Simulation summary

According to SevenNet-0 (machine-learned potential), La3Rh2PtSn3 (space group P-62m, no. 189) has a volume per atom of 24 Å³ per atom.
At the DFT-LDA level, substitutional antimony on the selenium site (next to 2 Mg and 2 Zn) in Mg3Zn3S4Se2 (space group Cm, no. 8) (1 of 6 replaced) shows a M_tot per cell of 1 μB and a highest spin moment of any atom of 0.676 μB.
At the revTPSS level, a neutral oxygen vacancy (next to 2 Nb) in TaNbO5 (space group Pm, no. 6) (supercell size: 28 atoms, reference: pure elements) (remark: doubtful: it includes the strain energy of another functional's geometry) shows an E_f of 4.8 eV.
At the HISS level, substitutional sodium on the strontium site in ordered SrMg2Sn0.5Ge1.5 (space group C222, no. 21) (1 of 6 replaced) shows a mean density of states in a window of roughly ±0.4 eV centred on EF of 0.197 states/eV per atom.
According to HSE06 hybrid DFT, the TaTcIrAl(110) surface (space group F-43m, no. 216) (10.9 Å thick film) has a mean density of states in a window of roughly ±0.2 eV centred on EF of 0.306 states/eV per atom.
At the OFR2 level, the Ir2PdGa3(101) surface (space group P4/mmm, no. 123) (14.0 Å thick film) (remark: doubtful: it includes the strain energy of another functional's geometry) shows a surface energy per unit area of 1.8 J/m^2.
At the DFT-LDA level, Y2GeSb (space group Cmcm) shows a mean density of states in a window of roughly ±0.2 eV centred on EF of 0.374 states/eV per atom.
At the HSE06 hybrid DFT level, substitutional hydrogen on the oxygen site (site 2 of 2) in YBiV2O8 (space group I-4m2, no. 119) (12.5% H-doped) (remark: doubtful: differences from other cells or methods may come from unequal k-meshes, smearings or other settings) shows a highest spin moment of any atom of 0.730 μB.
According to HSE06 hybrid DFT, ordered AlSb0.5As0.5 (space group Cmmm, no. 65) has an E_f of -0.4 eV/atom.
According to rVV10, substitutional lanthanum on the hafnium site (site 2 of 2) in Hf2TaSnS8 (space group P3m1, no. 156) (1 of 8 replaced) has a ΔE_sub of 1.4 eV.
According to r2SCAN meta-GGA, the Cu3Au-type Pt3In(311) surface (7.2 Å thick film) has a work function Φ of 4.9 eV.
According to DFT (PBEsol), YScGe2 (space group Pmc2_1, no. 26) has a minimum optical phonon frequency ω_min at the Γ point (imaginary modes negative) of 91.39 cm^-1.
According to optB88-vdW, spinel Mg2VO4 has a mean density of states in a window of roughly ±0.4 eV centred on EF of 0.371 states/eV per atom, a spin polarization near the Fermi level of 99.88 % and a highest spin moment of any atom of 0.953 μB.
At the r2SCAN meta-GGA level, Sc3Cu4Si2 (space group P-62m) shows a unit cell dimension a of 6.385 angstrom and a unit-cell edge length c of 3.925 angstrom.
According to DFT (PBEsol), substitutional chromium on the iron site (next to 8 Fe) in D03 Fe3Ge (1 of 24 replaced) (remark: doubtful: the cell isn't fully relaxed) has a ΔE_sub of 0.5 eV.
In experiments on Au (Fm-3m), the work function is 5.31 eV (photoelectric). At the r²SCAN+SOC level, the (311) surface of Au (space group Im-3m) (3.4 Å film) shows a work function Φ of 5.2 eV.
According to BEEF-vdW, the YCoSi(100) surface (space group P4/nmm, no. 129) (9.8 Å thick film) has a work function Φ of 3.6 eV.
According to DFT-LDA, the YPt2Al(10-10) surface (space group P6_3/mmc, no. 194) (3.7 Å thick film) has a work function Φ of 3.4 eV.
At the r2SCAN meta-GGA level, a (100)-cut slab of Y3Sc7 (around 8 Å thick, {110} surface in the parent cubic setting, substitutional Hf on the outermost Sc sites) shows a mean density of states in a window of roughly ±0.2 eV centred on EF of 1.599 states/eV per atom.
At the HSE06 hybrid DFT level, the EuCuGa3(100) surface (space group I4mm, no. 107) (4.2 Å thick film) (remark: not the ground state; doubtful: it includes the strain energy of another functional's geometry) shows a surface energy per unit area of 1.0 J/m^2.
According to r²SCAN+D3(BJ)-ATM, ordered YSe0.25S1.75 (space group P1, no. 1) has a volume per atom of 23 Å³ per atom.
According to TM, HfZr5Sn2Ge (space group Amm2, no. 38) (remark: doubtful: the cell isn't fully relaxed) has an E_f of -0.7 eV/atom.
According to r2SCAN meta-GGA, a neutral niobium vacancy in NbMoO4 (space group I-4m2, no. 119) (calculated in a cell of 30 atoms) has an avg. 1NN radial relaxation around the defect (+ outward, − inward) of 0.025 angstrom and a maximum host-atom displacement of 0.325 angstrom.
According to r2SCAN meta-GGA, the (100) surface of EuHBr (space group P4/nmm) (10.1 Å film) has an EA of 1.8 eV.